## tetragonal Sr4CaS5 in #139, neutral interstitial H, 30-atom cell
DSH results
calculated energy separation between the highest filled and lowest empty states: 2.417 eV
net spin magnetization integrated over the cell: 1 Bohr magnetons
largest atomic spin magnetic moment: 0.544 Bohr magnetons

## tetragonal Y2Sc3In3N8 in #115, substitutional O impurity at the N site (next to 2 In, 2 Sc and 2 Y), 1 in 16
rev-vdW-DF2 results
calculated energy separation between the highest filled and lowest empty states: 0.000 eV

## monoclinic Pb4CdTe5 in #12, substitutional Bi impurity at the Pb site (site 2 of 2), 1 in 12
HSE06 hybrid DFT results
calculated energy separation between the highest filled and lowest empty states: 0.000 eV

## hexagonal CaSb in #189, neutral vacant Ca site (site 2 of 2), 36-atom cell
DFT (PBEsol) results
calculated energy separation between the highest filled and lowest empty states: 0.000 eV

## Ag3PS4 in Pmn21, Si substituting for S (site 2 of 3), 1 in 16
DD-r²SCANH results
calculated energy separation between the highest filled and lowest empty states: 0.900 eV

## hexagonal-diamond germanium, substitutional Be atom, 25% Be
mBJ results
calculated energy separation between the highest filled and lowest empty states: 0.000 eV

## monoclinic Zn2Sn2PSb3 in #5
DFT-LDA results
calculated energy separation between the highest filled and lowest empty states: 0.033 eV

## magnesium metasilicate post-perovskite in #63, substitutional Cr impurity at the Mg site, 1 in 12
r2SCAN meta-GGA results
calculated energy separation between the highest filled and lowest empty states: 1.329 eV

## orthorhombic ScAgSnS4 in #74, substitutional Al impurity at the Sn site, 1 in 4
DFT-LDA results
calculated energy separation between the highest filled and lowest empty states: 0.000 eV

## triclinic Ge8SSe2Te5 in #1, neutral vacant Se site (site 2 of 2), 48-atom cell
HSE06 hybrid DFT results
calculated energy separation between the highest filled and lowest empty states: 0.000 eV

## trigonal HfZrTiS6 in #156, substitutional P impurity at the S site (site 1 of 6), 1 in 24
HSE06+D3(BJ) results
calculated energy separation between the highest filled and lowest empty states: 0.000 eV

## rhombohedral SnSb2Te4 in #166, substitutional Pt impurity at the Sn site, 1 in 4
DFT (PBEsol) results
calculated energy separation between the highest filled and lowest empty states: 0.000 eV